Simulation summary

orthorhombic Mo5W6Nb(001) (space group Immm), film 6.7 angstroms in thickness by r2SCAN+SOC => workfunction 4.8 eV
hexagonal Ni3Ti3GeSi2(10-10) (space group P-62m), film 10.5 angstroms in thickness by HSEsol => workfunction 3.6 eV
rhombohedral Bi2YLa(11-20) (space group R-3m), film 6.8 angstroms in thickness by DFT-PBEsol => workfunction 3.6 eV
cubic Rh4MgSe8(001) (space group F-43m), film 15.6 angstroms in thickness by DFT-r2SCAN => workfunction 5.6 eV
tetragonal SnPt2LaP(110) (space group P4/nmm), film 4.5 angstroms in thickness by HISS => workfunction 4.2 eV
monoclinic SnTiSe4 (space group C2/m), 2D slab, 1-layer-thick film by HSE06+D3(BJ) (remark: doubtful: the cells may differ in a second way, such as a distortion that only some of them made, so their differences needn't come from the stated change) => workfunction 6.1 eV
TaZn8 (space group I4/mmm), (100) surface, 8.2 Å film by r2SCAN+SOC => workfunction 4.2 eV
orthorhombic Nb3B4(100) (space group Immm), film 7.8 angstroms in thickness by MS0 => workfunction 3.9 eV [experimental value: Nb3B4 (Immm): work function = 3.89 eV (298 K)]
IrSn2 (space group Fm-3m), (311) surface, 9.6 Å film by HSEsol => workfunction 4.8 eV
tetragonal Al2Ag2La(100) (space group I4/mmm), film 4.5 angstroms in thickness by DFT-r2SCAN => workfunction 3.8 eV
Ba2Pd6CuP (space group R-3m), (11-20) surface, 6.8 Å film by HSEsol => workfunction 3.3 eV
trigonal InBaTeO6(11-20) (space group P312), film 5.5 angstroms in thickness by DFT-r2SCAN => workfunction 7.3 eV
monoclinic Bi2Rh2Sr(010) (space group P21/m), film 9.5 angstroms in thickness by MS0 => workfunction 3.8 eV
orthorhombic CoZrMg(110) (space group Cmcm), film 12.4 angstroms in thickness by r2SCAN+rVV10 => workfunction 2.9 eV
cubic RhMn3(111) (space group Pm-3m), film 6.2 angstroms in thickness by DFT-PBEsol (remark: doubtful) => workfunction 5.1 eV
tetragonal Ga3Co4Ge(110) (space group P4/mmm), film 4.0 angstroms in thickness by DFT-PBEsol => workfunction 4.9 eV
hexagonal AuV4C2S(11-20) (space group P-6m2), film 4.5 angstroms in thickness by DFT-PBEsol => workfunction 4.4 eV
sanguite (KCuCl3) (space group P21/c), (001) surface, 8.6 Å film by vdW-DF2 (remark: not the ground state) => workfunction 6.2 eV
rhombohedral Sn4CuCo(11-20) (space group R-3m), film 6.6 angstroms in thickness by DFT (LDA) => workfunction 4.6 eV
monoclinic Ga2Sr5(001) (space group C2/c), film 8.1 angstroms in thickness by optB88-vdW => workfunction 2.8 eV
tetragonal Ir4RuY5(110) (space group P4/mmm), film 9.6 angstroms in thickness by DFT (LDA) => workfunction 3.5 eV
cubic yttrium hexaboride(110) (space group Pm-3m), film 8.6 angstroms in thickness by DFT-HSE06 => workfunction 5.3 eV [experimental value: YB6 (Pm-3m): work function = 2.22 eV (thermionic emission)]
orthorhombic Au3Pt(110) (space group Pmmm), film 4.6 angstroms in thickness by DFT-PBEsol => workfunction 5.7 eV
tetragonal Al5Rh4Ta(110) (space group P4/mmm), film 8.3 angstroms in thickness by r2SCAN+SOC => workfunction 4.7 eV
orthorhombic SnIrY(001) (space group Pnma), film 11.9 angstroms in thickness by DFT-r2SCAN => workfunction 3.4 eV
orthorhombic Ga3NPSb(100) (space group Imm2), film 3.7 angstroms in thickness by DFT (LDA) => workfunction 4.5 eV
trigonal InAgAu2Sb(11-20) (space group P3m1), film 6.4 angstroms in thickness by DFT-HSE06 => workfunction 4.5 eV
cubic VNb2Ti(110) (space group F-43m), film 9.0 angstroms in thickness by AM05 (remark: doubtful) => workfunction 3.9 eV
SnRuLa, thin film exposing the (001) face, ~10 Å thick, indexed on the ordered crystal's axes by SG4 => workfunction 2.7 eV
monoclinic AgNiSe3(010) (space group C2/m), film 17.3 angstroms in thickness by DFT-r2SCAN => workfunction 5.2 eV
tetragonal Ir5Mo4V(110) (space group P4/mmm), film 7.7 angstroms in thickness by HISS => workfunction 4.8 eV
rhombohedral Mn2SSe2 (space group R-3m), 2D slab, 2 ML by DFT (LDA) => workfunction 5.3 eV